{"formula": "clean W(110)", "case": "reaction IiPr → C9H15N2* + H* (by C-H scission; IiPr = 1,3-diisopropylimidazol-2-ylidene), A = 1.13 nm² per cell", "xc": "r²SCAN+rVV10", "atoms-in-molecules (AIM) charge of the reacting W atom at the transition state [e]": 0.25, "atoms-in-molecules (AIM) charge of the reacting C atom at the transition state [e]": -0.23, "atoms-in-molecules (AIM) charge of the reacting H atom at the transition state [e]": -0.15}